Calculated properties

formula  space group  system  method  result
ZnPd₃La₂Sb₄  P4̄m2  -  DFT-PBEsol  near-Fermi-level density of states (DOS, window half-width ≈ 0.2 eV) 0.363 states/eV per atom
PdNiAuIn  Pmmm  -  vdW-DF-cx  near-Fermi-level density of states (DOS, window half-width ≈ 0.2 eV) 0.268 states/eV per atom
ReW₂SSe₅  Cm  ε_biax = -3% in the (001) plane  mBEEF  near-Fermi-level density of states (DOS, window half-width ≈ 0.2 eV) 0.346 states/eV per atom
ordered Zr₀.₅Ti₁.₅Ge  Fmm2  [100] axis strained uniaxially by +2.4%  MS-PBEl  near-Fermi-level density of states (DOS, window half-width ≈ 0.2 eV) 0.612 states/eV per atom
Pd₃RuGe₂Si₂  P4mm  ε_biax = +1.5% in the (001) plane  MS0  near-Fermi-level density of states (DOS, window half-width ≈ 0.2 eV) 0.200 states/eV per atom; spin polarization near the Fermi level 13.77 %; maximum atom-resolved spin moment 0.572 μ_B
CdAg₂AuSc₄  R3̄m  -  DFT-PBEsol  near-Fermi-level density of states (DOS, window half-width ≈ 0.2 eV) 0.887 states/eV per atom
Sn₃SSe₂Te₃  P3m1  -  rMS-RPBEl  near-Fermi-level density of states (DOS, window half-width ≈ 0.2 eV) 0.235 states/eV per atom
Cu₇Ag  Fm3̄m  -  revTPSS  near-Fermi-level density of states (DOS, window half-width ≈ 0.2 eV) 0.319 states/eV per atom
Ni₃Cu₃Co  Imm2  -  HISS  near-Fermi-level density of states (DOS, window half-width ≈ 0.2 eV) 0.250 states/eV per atom; spin polarization near the Fermi level -26.44 %; maximum atom-resolved spin moment 2.314 μ_B
SnAlCa₆O₂  Fm3̄m  ε_biax = +1.5% in the (001) plane  SOGGA  near-Fermi-level density of states (DOS, window half-width ≈ 0.2 eV) 0.553 states/eV per atom; E(ε) − E(0) 1.940 meV atom⁻¹; direction-averaged in-plane stress σ_ip (positive for tension) 1.021 GPa
hcp aluminium  P6₃/mmc  +1.6% [0001] uniaxial strain, lateral dimensions fixed  DFT-r2SCAN  near-Fermi-level density of states (DOS, window half-width ≈ 0.2 eV) 0.391 states/eV per atom; ⟨v_F⟩ 15.18 10⁵ m/s
Al₄CuCo₅  P4/mmm  pressure: 2.5 GPa  PBEsol+SOC  near-Fermi-level density of states (DOS, window half-width ≈ 0.2 eV) 0.691 states/eV per atom; maximum atom-resolved spin moment 0.408 μ_B; maximum absolute local orbital moment 0.021 μ_B